Simulation summary

Formula; Space group; Method; Remark; Harmonic average of the effective mass of holes over crystal directions [m_e]
RbKAuP (rubidium potassium gold phosphide); P2_1/m, monoclinic; MS2; doubtful; 1.845
BiSb3S4Se2; Cm; r²SCAN+rVV10; -; 0.814